Simulation summary

Y2Ni4AlSi3 (P-4m2), (112) surface, no spin | DFT (PBEsol) | surface formation energy 1.78 J m-2
Sc4GaS3(10-12) surface (P6_3/mmc) | r2SCAN meta-GGA | surface formation energy 0.95 J m-2
K4SnO4 (P-1), (110) surface | r2SCAN meta-GGA (remark: perhaps lowered by a distortion) | surface formation energy 0.38 J m-2
Ra2MgO3(105) surface (Immm) | r2SCAN+rVV10 | surface formation energy 0.31 J m-2
LiNb2O5(01-1) surface (P1) | r2SCAN meta-GGA (remark: may be polar) | surface formation energy 0.92 J m-2
DyV2Fe10(103) surface (Immm) | r2SCAN meta-GGA | surface formation energy 2.28 J m-2
ScIn2(131) surface (Cmmm) | r2SCAN meta-GGA | surface formation energy 0.86 J m-2
CuCr2Te4(100) surface (Fd-3m) | r2SCAN meta-GGA | surface formation energy 0.57 J m-2
ScTi2N3(103) surface (Immm) | r2SCAN meta-GGA | surface formation energy 1.45 J m-2
Fe2MnGe (Fm-3m), (110) surface | r2SCAN meta-GGA | surface formation energy 1.63 J m-2
AgInAl4Te8 (C2), (11-1) surface | r2SCAN meta-GGA | surface formation energy 0.39 J m-2
A15 Ta3Au(211) surface (Pm-3n) | r2SCAN meta-GGA | surface formation energy 2.42 J m-2
HgGa4As4Se (Imm2), (152) surface | r2SCAN+rVV10 | surface formation energy 0.71 J m-2
TaNiAl(010) surface (Amm2) | r2SCAN meta-GGA | surface formation energy 2.43 J m-2
TaNi4P2 (P42/mnm), (221) surface, no spin | r2SCAN meta-GGA | surface formation energy 1.92 J m-2
NiPdF6 (R-3), (01-15) surface | r2SCAN+U | surface formation energy 0.69 J m-2
ordered ZrIn0.8Al0.2(105) surface (P4/mmm) | r2SCAN meta-GGA | surface formation energy 1.40 J m-2
NaHg7(211) surface (Fm-3m) | r2SCAN meta-GGA | surface formation energy 0.29 J m-2
ordered InAs0.25P0.75(331) surface (P-43m) | r2SCAN meta-GGA | surface formation energy 0.85 J m-2
Cu3AsS4 (P-43m), (221) surface | r2SCAN meta-GGA | surface formation energy 0.34 J m-2
K2Ga3(001) surface (I4/mmm) | r2SCAN meta-GGA (remark: may be polar) | surface formation energy 0.42 J m-2
Sc2GeSe(10-14) surface (R-3m) | r2SCAN meta-GGA | surface formation energy 0.73 J m-2
Sr4PdO6(11-20) surface (R-3c) | r2SCAN meta-GGA | surface formation energy 0.92 J m-2
Cu3Au-type PdCu3(211) surface | r2SCAN meta-GGA | surface formation energy 1.76 J m-2
La2Ag3Zn (Cm), (31-2) surface | r2SCAN meta-GGA | surface formation energy 0.87 J m-2
TlBS2(0001) surface (R-3c) | r2SCAN+rVV10 | surface formation energy 0.25 J m-2
Zr8O3N(201) surface (C2/m) | r2SCAN meta-GGA | surface formation energy 1.63 J m-2
Cs2K2Cd3O5(110) surface (P-1) | r2SCAN meta-GGA | surface formation energy 0.38 J m-2
CaSn2O4(121) surface (Imma) | r2SCAN meta-GGA | surface formation energy 0.73 J m-2
Cs2In7Sb (P-4m2), (113) surface | r2SCAN+rVV10 | surface formation energy 0.54 J m-2
eta carbide (Fe2C), (111) slab | r2SCAN meta-GGA | surface formation energy 2.04 J m-2
Y3In2Ga3O12(110) surface (Ia-3d) | r2SCAN meta-GGA (remark: perhaps lowered by a distortion) | surface formation energy 1.83 J m-2